Computed values

When the reaction H2(g) + CH3* → H* + CH4(g) (exchange with a surface group; the molecule's H atom bonds to the surface group's C atom, and the rest of the molecule stays on the surface) at a surface Ga atom at the trench's edge on otherwise clean GaAs(001) with the β2(2×4) reconstruction (a neighbouring As bears H, 2.55 nm² cell) is calculated with HSE06-D3(BJ)//r²SCAN+rVV10 (remark: not checked against measurements), the reaction energy (from the separated reactants to the separated products) is 0.23 eV, the reaction energy (from the separated reactants to the separated products, at the best site found) is -0.27 eV and the reaction energy (from the separated reactants to the adsorbed products, before desorption) is -0.05 eV.
We ran HSE06-D3(BJ)//r²SCAN+rVV10 on the etch step (*Ge)GeCl3 + Cl(g) → *Ge• + GeCl4(g) (Cl• breaking the last Ge-Ge back bond; once the site has reacted with 2 HCl) on Ge(111), with one H on each top Ge atom (1.25 nm² cell) (remark: not checked against measurements; its electronic state is in doubt; without the halogen atom's spin-orbit coupling) and found that its reaction energy (from the separated reactants to the separated products) is -1.65 eV and its reaction energy (from the separated reactants to the adsorbed products, before desorption) is -2.18 eV.
When the reaction HCl* → Cl* + H* on Ru/Si-terminated CsCl-type RuSi(110) precovered with 3.1 Cl per nm² (0.97 nm² cell) is calculated with optB88-vdW//rev-vdW-DF2 (remark: not checked against measurements; an adsorbed state may be short-lived), the reaction energy (each species adsorbed separately) is -0.87 eV.
We ran r²SCAN+rVV10//rev-vdW-DF2 on the dissociation of adsorbed Mo(NH2)(CO)4 into adsorbed Mo(NH)(CO)4 and H on Mo/N-terminated β-Mo2N(001) (remark: this method puts whole depositions too far uphill; a ligand is bound by another atom than usual) and found that its reaction energy (each species adsorbed separately) is 0.41 eV.
When the reaction Ir(CH2CHCH2)(CO)* → Ir(CO)* + CH2CHCH2* on Ir(100) is calculated with RPBE//rev-vdW-DF2 (remark: this method puts whole depositions too far uphill), the reaction energy (each species adsorbed separately) is -0.16 eV.
We ran optB88-vdW//rev-vdW-DF2 on O2(ads) → 2 O(ads) on acac-covered Rh(211) (1.7 ligands nm⁻²) (1.78 nm² cell, acac: acetylacetonate) (remark: not checked against measurements; an adsorbed state may be short-lived) and found that its reaction energy (each species adsorbed separately) is -2.46 eV.
We ran optB88-vdW//rev-vdW-DF2 on the reaction Si3H8* → SiH3SiH2* + SiH3* on Si-terminated IrSi(011) (axes b < a < c) precovered with 7.6 Si per nm² (1.57 nm² cell) (remark: not checked against measurements) and found that its reaction energy (each species adsorbed separately) is -1.11 eV.
When the reaction CHC(O)CHC(O)O* → CC(O)CHC(O)O* + H* on Pt(111) is calculated with optB88-vdW//rev-vdW-DF2 (remark: not checked against measurements), the reaction energy (each species adsorbed separately) is 0.18 eV.
When the reaction Zn-O + HBr → Zn-Br + H-O of one molecule with one Zn-O bond in InGaZnO4 in the amorphous state (lowest found in a search over such bonds) is calculated with rev-vdW-DF2 on r²SCAN+rVV10 geometries (remark: the same calculation in r2SCAN+rVV10 missed its lab check on reaction energies; a learned potential made the glass; the search is unsure in glasses with a metal; the attacked bond doesn't fully break), the reaction energy (from the free gas and the empty glass, negative if favourable) is -0.65 eV.
We ran optB88-vdW//rev-vdW-DF2 on Ta(CH3O)5(NH)_ad + H_ad → Ta(CH3O)4(NH)_ad + CH3OH_ad on TaN(10-11) (ε phase, N-terminated) (remark: this method puts whole depositions too far uphill) and found that its reaction energy (each species adsorbed separately) is 0.54 eV.
When H loss from adsorbed AlH(CH3)2 to give Al(CH3)2* and H* on the Al/Ir termination of IrAl(110) after preadsorption of 2.9 CH2CHCH2/nm² (1.02 nm² cell) is calculated with optB88-vdW//rev-vdW-DF2 (remark: this method puts whole depositions too far uphill), the reaction energy (each species adsorbed separately) is -0.07 eV.
We ran RPBE//rev-vdW-DF2 on the dissociation of adsorbed SiI3N(CH3)2 into adsorbed SiI2N(CH3)2 and adsorbed I on the Si-terminated (021) surface of ZrSi2 (c < a < b setting) (remark: not checked against measurements) and found that its reaction energy (each species adsorbed separately) is -1.30 eV.
We ran r²SCAN+rVV10//rev-vdW-DF2 on AlHCl2* → AlHCl* + Cl* on the Al-terminated D0₂₃ ZrAl3(110) surface (remark: this method puts whole depositions too far uphill) and found that its reaction energy (each species adsorbed separately) is 0.17 eV.
When the reaction O-La(C5H5)2* + O3 → O-La(C5H5)(C5H5O3)* (oxidant's insertion; following O-H* + LaCp3 → O-La(C5H5)2* + CpH; the grafted La is bonded to two O and two OH of the surface) on α-cristobalite SiO2(101) with 4.9 single Si-OH groups per nm² (1.63 nm² cell) is calculated with HSE06-D3(BJ)//r²SCAN+rVV10 (remark: not checked against measurements; other bonds change too), the reaction energy (from the separated reactants to the product) is -0.84 eV.
We ran rev-vdW-DF2 on the reaction Al(CH3CH(CH2)CH3)3Cl* → Al(CH3CH(CH2)CH3)2Cl* + CH3CH(CH2)CH3* on Al/Cu-terminated θ-CuAl2(101) (remark: this method puts whole depositions too far uphill) and found that its reaction energy (each species adsorbed separately) is -0.85 eV.
We ran HSE06-D3(BJ)//r²SCAN+rVV10 on the reaction OH* + AcOH → OAc* + H2O (surface group's replacement) on hydroxylated bixbyite In2O3(111), with 3.4 bridging OH per nm² (1.78 nm² cell) (remark: not checked against measurements) and found that its reaction energy (from the separated reactants to the separated products, at the best site found) is -1.01 eV.